Simulation summary

HfO2 (Pca21), F on O's site next to Y on Hf's site; hybrid DFT (HSE06) (remark: shallow levels aren't counted); highest stable charge state q_max 1 e; lowest stable charge state -2 e